V5Cr (Cmmm), (100) surface, 8.3 Å film by DFT (PBEsol) → work function 4.9 eV